Hf1 N1 (No. 225), Na interstitial by RPBE on r2SCAN geometries (remark: not checked against measurements) -> solution energy of Na relative to bulk Na 9.74 eV
the aqueous reaction HF + H14OSi9 (SMILES O[Si]12[SiH2][SiH]3[SiH2][SiH]([SiH2][SiH]1[SiH2]3)[SiH2]2) → H15FOSi9 (SMILES O[Si]1(F)[SiH2][SiH]2[SiH2][SiH2][SiH2][SiH]([SiH2]2)[SiH2]1), undissociated molecules at 1 mol/L in pure water, no explicit solvent by ωB97M-V/C-PCM//B3LYP-D4 (remark: checked against only a few measurements) -> reaction free energy at 25 °C -107.3 kJ/mol
Al (No. 225), F in an interstitial site at the coherent twin boundary with (111) twin plane by r2SCAN (VASP) (remark: not checked against measurements) -> E_seg at the most favorable fault site, negative for attraction to the fault -0.024 eV
a-SiN:H with 20 at.% H (Si44N62H26 model), one HF molecule, at one cell's bottleneck, in a ring of 7 Si and 7 N atoms, centred 0.88 Å from the nearest atom of the undisturbed glass, closest contact H to H 1.09 Å by r2SCAN+rVV10 (remark: the glass is a bond-switching model; for the intact gas, which may also react with the glass) -> length of the diffusive jump over the energy barrier 3.8 Å, greatest start-to-end displacement of an atom of the glass matrix in the activated hop 0.6 Å, migration energy Em for that individual jump from its shallower side, computed with coarser settings 0.56 eV, migration energy Em for that individual jump from its deeper side, computed with coarser settings 2.62 eV
gas-phase reaction POCl3 + H2O → POCl2(OH) + HCl by r2SCAN-D4//PBE0-D3(BJ) (remark: not checked against measurements) -> molar enthalpy of reaction, Δ_rH_m, at 298 K -40.0 kJ/mol
gaseous Ru(C6H6)(chd)⁺, doublet, cation of: (benzene)(1,3-cyclohexadiene)ruthenium by ωB97X-D3(BJ) -> shortest centre–ligand Ru–C bond distance 2.152 Å, longest center-to-ligand Ru–C distance 2.286 Å, C6H6-Ru-chd angle 163 degrees
atomic H adsorbed on amorphous SiO2 with 4.1 Si-CH3 per nm², coverage 0.69 per nm², reacted: CH4 (with CH3 from the surface, unbound) by RPBE-D3//r2SCAN+rVV10 (remark: not checked against measurements; one small patch, and a learned potential made the glass; other products may be lower) -> E_ads for reactive adsorption from the gas phase (negative if exothermic) -0.89 eV
perovskite-type SrTiO3 in which lanthanum replaces 1 of the strontium atoms and aluminum replaces 1 of the titanium atoms in 4 formula units, lowest arrangement found, stress-free, space group P2, pseudocubic axes a ≤ b ≤ c by DFT (LDA) (remark: not checked against measurements) -> unit cell parameter a 3.809 Å, cell length b 3.810 Å, c-axis length 3.858 Å, formula unit volume Vfu 55.98 Å³, average cation–anion–cation bond angle between linked octahedra 171.1 degrees, maximum deviation from 90° of the angles between lattice vectors 0.1 degrees
amorphous Ta2O5 with 4.7 OH/nm², reaction C4H12NOSi* + H2 → C4H13NOSi + H* at a full inhibitor layer of bis(dimethylamino)dimethylsilane (bound by SiMe2(NMe2)2 + H* → SiC4H12N* + C2H7N; 3.1 per nm²), 1.27 nm² cell by HSE06-D3(BJ)//r2SCAN+rVV10 (remark: r2SCAN+rVV10 missed its lab check on layers' densities and losses; one patch of a glass that a learned potential made; the slab has a lower form) -> reaction energy from the separated reactants to the adsorbed products 1.18 eV, ΔE, separated reactants → separated products 2.24 eV, energy cost of desorbing the volatile by-product 1.06 eV
4H-SiC, Na interstitial, 4H polytype, charge +1 by DFT-r2SCAN -> minimum principal value of the onsite force-constant tensor Φii of the sodium atom 16.7 eV/Å², on-site IFC of Na (intermediate axis) 24.2 eV/Å², maximum principal value of the onsite force-constant tensor Φii of the sodium atom 24.2 eV/Å²
amorphous InGaO_x (In/Ga = 1/5), O atom (bonded to 1 In and 2 Ga at 1.88 to 2.13 Å) (the lower in coupling of 2 such), defect-free, quenched sample 2 by LAK on r2SCAN geometries (remark: such values missed their lab check; a learned potential made the glass) -> nuclear quadrupole coupling constant C_Q of ¹⁷O 4.95 MHz
Ta (No. 229), solute Si atoms by RPBE on r2SCAN geometries (remark: the same calculation in r2SCAN missed its lab check on differences between solutes) -> equilibrium Ea for diffusion via vacancies, from the ground-state site 3.26 eV
polar o-HfO2 with 9.38% of the cations replaced by Ti, stress-free, one quasi-random Hf29Ti3O64 cell, lowest unconstrained path found for polarization reversal in 32 formula units by HSE06 on r2SCAN+rVV10 geometries (remark: not checked against measurements; the saddle is unconfirmed) -> transition-state energy for polarization switching, relative to the initial polar state 9.9 meV per formula unit
GaMe2Cl adsorbed on bare Cu(111), coverage 1.14 per nm², reacted: split into GaC2H6 (on Cu) and Cl (on Cu), 1 Ga-Cl bond opened by rev-vdW-DF2 -> shortest Ga-Cu bond length between adsorbate and surface 2.58 Å
phosphosilicate glass with one P to eight Si (modelled as Si32P4O74), one CO2 molecule, at one cell's bottleneck, in a ring of 8 Si, 2 P and 10 O atoms, centred 2.21 Å from the nearest atom of the undisturbed glass, closest contact C to O 2.60 Å by transition-state theory on r2SCAN+rVV10 (remark: not checked against measurements; the glass is a bond-switching model; may hold only below about 10^4 Pa; uncertain by an order of magnitude or more; a real film may be far more permeable) -> common logarithm of that cell's permeation coefficient in mol/(m s Pa) for a dilute gas at 25 °C -24.9
SiO2 on the polar faces of GaN, Ga atom (bonded to 3 N at 1.93 to 1.94 Å; 2.0 Å from the defect's centre; 5.9 Å into the GaN from the interface at the Ga face (0001) of GaN) at an N vacancy (charge +1; 5.9 Å into the GaN from the interface at the N face (000-1) of GaN) in a stack by HSE06 ΔSCF (remark: atoms' shifts narrowly missed their lab check; one small model of the interface) -> Ga 2p core-level shift (CLS) from the mean binding energy inside the GaN in the absence of the defect 0.67 eV
β-Si3N4(0001) with 6.0 NH2 and 6.0 NH per nm², reaction N-H* + N-Si(SiCl3)Cl2* → (N)2Si(SiCl3)Cl* + HCl (later ligand exchange; following N-H* + Si2Cl6 → N-Si(SiCl3)Cl2* + HCl; the grafted Si is bonded to one NH of the surface; SiCl3 = trichlorosilyl), 1.50 nm² cell by ωB97M-V//r2SCAN+rVV10 (remark: not checked against measurements) -> reaction energy to separated products at the most favorable site found 0.71 eV
β-Ga2O3 (C2/m), Y on Ga's site, charge 0, on the Ga site with 6 O at 1.94 to 2.07 Å, atom: O with 2 Ga at 1.82 Å and 1 Y at 2.14 Å, 2.1 Å from the defect by DFT-r2SCAN -> ground-state q_Bader(O) -1.34 e, shift in the QTAIM atomic charge of O from its value in the defect-free crystal -0.04 e
gas-phase reaction SeMe(CF3) → SeMe + CF3 by a collision-limit estimate on PBE0-D3(BJ) (remark: not checked against measurements) -> upper limit of log10 k∞ (k∞ in s⁻¹) at 200 °C -10.1, upper limit of log10 k∞ (k∞ in s⁻¹) at 300 °C -5.1, upper limit of log10 k∞ (k∞ in s⁻¹) at 400 °C -1.6
Hf2 Zn1 (No. 139) by PBEsol + Boltzmann transport with electron-phonon scattering (remark: the same calculation in r2SCAN missed its lab check on Hall coefficients for a constant mean free path) -> low-field Hall coefficient R0 for H ∥ a at T = 295 K -3.88 ×10⁻¹⁰ m³/C, initial slope dρ_H/dB of the ordinary Hall resistivity at 295 K for B ∥ c (negative if electron-like) -3.00 ×10⁻¹⁰ m³/C, orientationally averaged weak-field ordinary Hall coefficient at 295 K -3.59 ×10⁻¹⁰ m³/C, Hall mobility μH limited by electron-phonon scattering (T = 295 K, from orientationally averaged quantities) 11 cm2/V·s
Al3 N4 Y1 (No. 8), Fe replacing Al, an ordered alloy, on the 2a site with 4 N neighbours at a mean 1.96 Å by r2SCAN with HSE06 band edges (remark: a charge may not be stable; the carriers may be the host's own; this method missed its lab check) -> highest stable charge q 3 e
amorphous Al2O3 with 7.2 OH groups/nm², surface O atom (bonded to H and 2 Al; donating an H bond to O; 2.5 Å below the adsorbate-free surface's top heavy atom) beside intact adsorbed SiH2I2, coverage 0.90 per nm² by PBEsol ΔSCF on r2SCAN+rVV10 geometries (remark: its lab check passed, but had no case like this; one small patch, and a learned potential made the glass; the surface is metastable, as it has a lower form; partly dissociated, with a bond stretched by over 18%; a bond of the surface opens) -> binding energy Eb of the oxygen 1s level with respect to the vacuum level of the surface without adsorbates (calibrated to one measured line) 537.84 eV, O 1s core-level shift with respect to the substrate line 1.80 eV
hafnium at the [1-10] tilt Σ3 (112) symmetric coincidence-site-lattice grain boundary in BCC Mo, substituting on the most open Mo site, one solute atom per 0.73 nm² by DFT-r2SCAN (remark: this method missed its lab check) -> ΔE_seg (bulk Mo substitutional reference, negative = exothermic segregation) -0.04 eV
F-substituted a-InGaZnO4 (initially bare, 6.0 O nm⁻² replaced, 2 F for each), 1.16 nm² cell by r2SCAN+rVV10 (remark: from a provisional projection; one patch of a glass that a learned potential made) -> avg. ICOHP (Zn–O back bonds, intact), before modification, surface Zn binding 2 added F -1.72 eV, mean ICOHP of the intact Zn–O back bonds after modification, for surface Zn bonded to 2 added F -1.70 eV
Si2 W1 (No. 139), decohesion between adjacent (110) planes, C11b structure by DFT-r2SCAN (remark: this method missed its lab check; leaves out plastic flow and lattice trapping) -> Griffith fracture toughness K_Ic (min. over crack front orientations) 1.50 MPa m^0.5, ideally brittle (Griffith) mode I toughness, maximised over crack front orientation 1.57 MPa m^0.5
a single Mn adatom on monolayer MoS2 by rev-vdW-DF2 (remark: the same calculation in r2SCAN+rVV10 missed its lab check on barriers; assumes that the spin changes freely along the path; functionals disagree on its spin) -> activation energy for adatom hopping along the easiest direction 0.453 eV
NiSi (Pnma), Pd migration by the interstitial mechanism, axes b < a < c by DFT-r2SCAN -> Bader charge of Pd in the lowest-energy configuration -0.70 e, μ(Pd) in the lowest-energy state 0.0 Bohr magnetons, relaxation volume Ω_rel of the lowest-energy state 18.7 Å³, minimum Pd-Si distance in the ground state 2.34 Å, minimum Pd-Ni distance in the ground state 2.54 Å
O_i point defect near the interface of a-Al2O3 on a-InGa3Zn2O8, 0.9 Å into the amorphous InGa3Zn2O8 from interface 2, bonded to 1 Al + 1 In + 1 O at charge +2, bonded to 1 Ga + 1 In + 1 Zn at charge -2 by HISS (remark: one site in one model; a metastable level in HSE06; includes a wider rearrangement of the stack; the defect moves or rebonds away from this site; not converged with the cell's size; its depth differs with its charge; the same calculation in HSE06 missed its lab check) -> Fermi level above the amorphous InGa3Zn2O8 VBM at which charge states -1 and -2 have equal formation energy 1.40 eV
gas-phase dissociative ionization e⁻ + AsCl2(OEt) → AsCl(OEt) + Cl⁺ + 2 e⁻ by PBE0-D3(BJ)//ωB97X-D3(BJ) (remark: not checked against measurements) -> thermodynamic threshold (T = 0 K) 16.37 eV
an isolated pair of neutral Mn and La atoms, lowest electronic state found, classical scattering by the repulsive part of the potential, Mn striking La at rest, by laboratory energy by scalar-relativistic r2SCAN (remark: not checked against measurements) -> nuclear stopping cross section per target atom at a projectile energy of 140 eV 228 eV Å², nuclear stopping cross section per target atom at a projectile energy of 419 eV 450 eV Å², nuclear stopping cross section per target atom at a projectile energy of 1396 eV 846 eV Å², nuclear stopping cross section per target atom at a projectile energy of 4187 eV 1350 eV Å²
Re interstitial in a-TaN, relaxed from the largest voids, mean over sites by PBEsol on r2SCAN geometries (remark: not checked against measurements; a learned potential made the glass; the glass settled further at some sites) -> solution energy relative to bulk Re 1.03 eV
CH3OH(ads) on NiAl(110) with Al/Ni termination by rev-vdW-DF2 (remark: this method missed its lab check) -> surface binding energy of the adsorbate, Eb (negative if bound) -0.72 eV, E_f [CH4(g)/H2O(g)/H2(g) reference] 0.46 eV